First-principles data

Crystal, Symmetry, Method, Remark, Result, expt.
Sb2TeSe2, #166, HSE06, -, calculated band-gap energy 0.79 eV, -
MgTi4Pd3, P4/mmm, r2SCAN, -, atomic volume 15.9 Å³/atom, -
Nb2NiO6, #136, r2SCAN+U, the magnetic order is undecided, maximum magnetic moment on an individual atom 1.71 Bohr magnetons; Js 0.23 T; FM stabilisation energy against the most favourable competing order 0.0 meV per magnetic atom, -
ZrLi2P2, #164, r2SCAN, -, bulk modulus B 69 GPa, -
Ir2BaB2, #70, PBE, -, net spin moment 0.00 Bohr magnetons per atom, -
9R-MnBaO3, -, r2SCAN, -, mass per unit volume 6.19 g/cm^3; energy relative to the most stable decomposition products -29 meV/atom; cohesive energy Ec 5.38 eV/atom, "MnBaO3 (β, hexagonal, P63/mmc): density 6.07 g/cm³ (pycnometry)"
FeLa2SrO5, #140, PBE, -, net spin moment 0.44 Bohr magnetons per atom, -
MoK2Br5, #123, r2SCAN+rVV10, -, formation enthalpy -1.31 eV/atom, -
VLi8O6, #148, r2SCAN, the magnetic order is undecided, net spin moment 0.07 Bohr magnetons per atom, -
CrMgNaF6, #5, r2SCAN+U, -, formation enthalpy -3.29 eV/atom, -
NiCr2Se4, C2/m, r2SCAN+rVV10, -, formation enthalpy -0.70 eV/atom, -
Sc3B2N4, #71, r2SCAN, -, mass per unit volume 3.93 g/cm^3; energy relative to the most stable decomposition products 249 meV/atom; cohesive energy Ec 6.40 eV/atom; DOS at the Fermi level 0.11 per eV per atom, -
Zn3Nd3Ge4, #220, r2SCAN+rVV10, -, formation enthalpy -0.58 eV/atom, -
WScF6, #225, r2SCAN, -, bulk modulus B 104 GPa, -
TcLiAs, #129, r2SCAN, the magnetic order is undecided, net spin moment 0.00 Bohr magnetons per atom, -
CdSiF6, R-3, r2SCAN+rVV10, -, bulk modulus B 29 GPa, -